formula & symmetry & system & method & remark & result \\
\hline
Li$_{6}$NiOF$_{6}$ & I4/mmm & - & r²SCAN & - & magnetic moment per atom 0.0 μ_B/atom \\
Zr$_{4}$Co$_{3}$NiSi$_{4}$ & I$\bar{4}$2m & +1.5% equibiaxial strain in (001), other strain components zero & PBEsol+DMFT & - & largest screened d-shell local moment in the paramagnetic phase 0.401 μB; instantaneous d-shell moment (maximum over sites) 1.429 μB; m*/m$_{band}$ 1.274 \\
Fe$_{2}$Ni$_{3}$Cu & P4/mmm & (110) in-plane biaxial strain of -0.75% & PBEsol+DMFT & - & theoretical bandgap energy 0.0 eV \\
AuHg$_{2}$GaS$_{4}$ & I$\bar{4}$2m & - & PET-MAD-S 1.6 (machine-learned potential) & without LO-TO splitting & ω$_{max}$(Γ) 322 cm⁻¹ \\
Fe$_{7}$Sn$_{7}$F$_{34}$ & C2/m & fixed Fe$_{7}$Pb$_{7}$F$_{34}$ cell & PBEsol+SOC & - & magnetic moment per atom 0.7 μ_B/atom \\
NaHS & P4/nmm & - & HSE06+BSE & - & median optical transition energy 6.354 eV \\
LuAuPd4 & F-43m & - & PBEsol+U & - & DOS within ~0.2 eV of E$_{F}$ 0.611 states/eV per atom \\
Y$_{6}$Fe$_{4}$AgAu & I4/mmm & - & GAM & doubtful & volume per atom 23 Å^3/atom \\
Pd$_{2}$Ni & I4/mmm & FM state & GGA-PBEsol & - & magnetic moment per atom 0.5 μ_B/atom \\
MnFe4 & C2/m & +3.6% biaxial strain in the (001) plane & TM & - & magnetic moment per atom 1.9 μ_B/atom \\
NiGe2 & C2/m & - & vdW-DF-cx & - & DOS within ~0.2 eV of E$_{F}$ 0.333 states/eV per atom \\
Ti3PtS8 & R-3m & at 1.5 GPa & LDA & doubtful: the gap is so narrow that the bands may be crossed or inverted & theoretical bandgap energy 0.1 eV \\